- hexagonal GaN, Mg–Mg complex (Mg_{Ga}–Mg_{Ga}), charge -1, spin 1/2, about Cs symmetry, nucleus: Ga with 4 N at 1.92 to 1.97 Å, 4.53 Å from the atom with the most spin, mean of 2 alike: r2SCAN on HSE06 geometries (remark: the isotropic part lacks core polarization; in a test radical the isotropic part was over 25% off the all-electron value) gallium-69 contact hyperfine constant -19.3 MHz, ⁶⁹Ga anisotropic hyperfine parameter b (A∥ = a + 2b) 1.31 MHz
- zinc-blende GaP [F4̄3m], vacancy–H complex (Va_{P}–Hᵢ), charge +1, spin 1/2, about Cs symmetry, nucleus: Ga with 3 P at 2.34 to 2.37 Å, with the most spin: HSE06 (remark: this charge is never the stable one; the isotropic part lacks core polarization) gallium-69 contact hyperfine constant 1182 MHz, ⁶⁹Ga anisotropic hyperfine parameter b (A∥ = a + 2b) 70.6 MHz
- monoclinic Ga₂O₃, Li–Sn complex (Li_{Ga}–Sn_{Ga}), charge +1, spin 1, on the Ga site with 4 O at a mean 1.84 Å and the Ga site with 6 O at a mean 2.00 Å, about Cs symmetry, nucleus: Ga with 6 O at 1.93 to 2.07 Å, 2.01 Å from the atom with the most spin, mean of 2 alike: PBEsol on HSE06 geometries (remark: the isotropic part lacks core polarization) gallium-69 contact hyperfine constant -28.5 MHz, ⁶⁹Ga anisotropic hyperfine parameter b (A∥ = a + 2b) -0.31 MHz
- zinc-blende GaAs [F-43m], Mg on Ga's site next to interstitial H, charge -1, spin 1/2, about Cs symmetry, nucleus: Ga with 4 As at 2.44 to 2.46 Å, 7.95 Å from the atom with the most spin: PBEsol on HSE06 geometries (remark: this charge is never the stable one; not fully relaxed; the isotropic part lacks core polarization) gallium-69 contact hyperfine constant 191 MHz, ⁶⁹Ga anisotropic hyperfine parameter b (A∥ = a + 2b) 4.51 MHz
- alpha-quartz O₂Si [P3₂21], Ga–Ge complex (Ga_{Si}–Ge_{Si}), charge 0, spin 1/2, about C1 symmetry, nucleus: Ga with 4 O at 1.75 to 2.01 Å, part of the defect, 2.01 Å from the atom with the most spin: HSE06 (remark: HSE06, which gave the structure, may spread the hole too far; the isotropic part lacks core polarization) gallium-69 contact hyperfine constant -41.2 MHz, ⁶⁹Ga anisotropic hyperfine parameter b (A∥ = a + 2b) -1.28 MHz